Measurements on the (111) surface of Ag (Fm-3m) find a work function of 4.42 eV (single crystal, (111) face). Calculations on face-centered cubic Ag(1 1 1) (7.2 Å thick layer) with DFT (PBE) yield a workfunction of 4.6 eV. Calculations on cubic Co$_2$MnTi(1 1 0) in Fm-3m (4.0 Å thick layer) with revPBE (remark: doubtful: it includes the strain energy of another functional's geometry) yield an E$_{surf}$ of 2.3 J/m². With DFT (PBEsol), we obtain for tetragonal S$_2$Ti(1 1 0) in I-42d (9.6 Å thick layer) (remark: doubtful: the cells may differ in a second way, such as a distortion that only some of them made, so their differences needn't come from the stated change) an ionization energy of 6.5 eV. With DFT-LDA, we obtain for AlB2-type B$_2$Y (with -1% equibiaxial strain applied parallel to (0001)) a density of states N(E) averaged over approximately E$_F$ ± 0.4 eV of 0.352 states/eV per atom. Calculations on a neutral F interstitial in Zr3Si3N8 in R3 (28-atom cell) with RPBE yield a theoretical width of the largest electronic gap close to E$_F$ of 1.351 eV and a theoretical energy gap between occupied and unoccupied states of 0.802 eV. Calculations on a sheet of SnBiSbTe4 in P21/m (2 layers) with DFT-LDA yield a theoretical band gap E$_g$ of 0.4 eV. With r2SCAN+rVV10, we obtain for a two-dimensional crystal of trigonal S$_2$V in P-3m1 (3L) a theoretical band gap E$_g$ of 0.0 eV. With DFT (PBEsol), we obtain for the (100) surface of CoFe in Cmmm (6.9 Å film) a density of states N(E) averaged over approximately E$_F$ ± 0.2 eV of 1.055 states/eV per atom, a spin polarization around the Fermi energy of -78.26 % and a largest local magnetic moment (spin contribution) of 2.933 μ_B. With DFT (r2SCAN), we obtain for tetragonal Cl$_5$KSn$_2$ in I4/mcm a theoretical band gap E$_g$ of 3.3 eV. With DFT (PBEsol), we obtain for a neutral missing carbon atom (VC) (next to 6 Ta) in trigonal C$_3$HfTa$_2$ in P-3m1 (24-atom supercell, elemental reference states) a defect formation energy of 0.8 eV. With DFT (PBEsol), we obtain for a neutral copper interstitial (Cu$_{i}$) in α-O$_3$W in P4/nmm (32-atom supercell) a maximum change in position of a host atom of 0.060 Å. With DFT (PBE), we obtain for ω-Zr in P6/mmm a density of states N(E) averaged over approximately E$_F$ ± 0.4 eV of 1.036 states/eV per atom. With DFT (PBE), we obtain for L11 CuPt(11-20) in R-3m (9.5 Å thick layer) a workfunction of 4.8 eV. Calculations on a two-dimensional crystal of monoclinic MgO$_4$Sn$_3$ in Cm (2L) with PBE+D3(BJ) (remark: doubtful) yield a workfunction of 2.9 eV. Measurements on Nb2O5 (phase not stated) find an ionisation energy of 7.79 eV. Calculations on orthorhombic Nb$_2$O$_5$(0 1 0) in Pmmn (12.8 Å thick layer) with DFT (PBEsol) yield an ionization energy of 5.7 eV. Calculations on antimony on the cadmium site (SbCd) in trigonal CdS$_3$Zn$_2$ in P3m1 (1-in-4 replacement) with DFT (r2SCAN) yield a theoretical width of the largest electronic gap close to E$_F$ of 1.333 eV and a theoretical energy gap between occupied and unoccupied states of 0.000 eV.